Computed values

Crystal, Space group, Functional, Result
LaCo2P2, "P4/nmm, tetragonal", r2SCAN, mean Bader effective charge QB of La 1.53 e; mean Bader effective charge QB of Co 0.00 e; mean Bader effective charge QB of P -0.77 e
Ru2GaGe, "Fm-3m, cubic", r2SCAN, mean Bader effective charge QB of Ru -0.49 e; mean Bader effective charge QB of Ga 0.61 e; mean Bader effective charge QB of Ge 0.37 e
PSeAt, "P2_1/c, monoclinic", r²SCAN+rVV10, mean Bader effective charge QB of P 0.29 e; mean Bader effective charge QB of Se -0.25 e; mean Bader effective charge QB of At -0.05 e
Sc4Ir2Si, "R-3m, rhombohedral", r2SCAN, mean Bader effective charge QB of Sc 1.53 e; mean Bader effective charge QB of Ir -2.50 e; mean Bader effective charge QB of Si -1.14 e
Ti2PdIn, P21/m, r2SCAN, mean Bader effective charge QB of Ti 1.02 e; mean Bader effective charge QB of Pd -1.44 e; mean Bader effective charge QB of In -0.60 e
Zr3NiIr2Ga2Al, "Amm2, orthorhombic", r2SCAN, mean Bader effective charge QB of Zr 1.68 e; mean Bader effective charge QB of Ni -1.59 e; mean Bader effective charge QB of Ir -2.31 e; mean Bader effective charge QB of Ga -0.14 e; mean Bader effective charge QB of Al 1.45 e
ZrTiSnC, "P-3m1, trigonal", r2SCAN, mean Bader effective charge QB of Zr 1.55 e; mean Bader effective charge QB of Ti 1.50 e; mean Bader effective charge QB of Sn -0.91 e; mean Bader effective charge QB of C -2.14 e
Mg2Pd8Sb, "Immm, orthorhombic", r2SCAN, mean Bader effective charge QB of Mg 1.60 e; mean Bader effective charge QB of Pd -0.49 e; mean Bader effective charge QB of Sb 0.74 e
Hf4InGeC2, P-6m2, r2SCAN, mean Bader effective charge QB of Hf 1.66 e; mean Bader effective charge QB of In -0.94 e; mean Bader effective charge QB of Ge -1.16 e; mean Bader effective charge QB of C -2.28 e
Cu5AgAl2, "Pbam, orthorhombic", r2SCAN, mean Bader effective charge QB of Cu -0.44 e; mean Bader effective charge QB of Ag -0.75 e; mean Bader effective charge QB of Al 1.48 e
Ti6Ru5Ir, Immm, r2SCAN, mean Bader effective charge QB of Ti 1.47 e; mean Bader effective charge QB of Ru -1.38 e; mean Bader effective charge QB of Ir -1.92 e
Mg2NiO3, "C2/m, monoclinic", r²SCAN+U, mean Bader effective charge QB of Mg 1.75 e; mean Bader effective charge QB of Ni 1.26 e; mean Bader effective charge QB of O -1.59 e
Tl2Cu(SeO3)2, "C2/m, monoclinic", r²SCAN+U+rVV10, mean Bader effective charge QB of Tl 0.77 e; mean Bader effective charge QB of Cu 1.22 e; mean Bader effective charge QB of Se 2.02 e; mean Bader effective charge QB of O -1.13 e
C10H9N3O2S2, "P-1, triclinic", r²SCAN+rVV10, mean Bader effective charge QB of C 0.33 e; mean Bader effective charge QB of H 0.18 e; mean Bader effective charge QB of O -1.19 e; mean Bader effective charge QB of N -0.97 e; mean Bader effective charge QB of S 0.15 e
CoTaTe2, P21/c, r²SCAN+rVV10, mean Bader effective charge QB of Co -0.26 e; mean Bader effective charge QB of Ta 1.21 e; mean Bader effective charge QB of Te -0.47 e
BaRhGe, "P4/nmm, tetragonal", r²SCAN+rVV10, mean Bader effective charge QB of Ba 0.99 e; mean Bader effective charge QB of Rh -0.60 e; mean Bader effective charge QB of Ge -0.39 e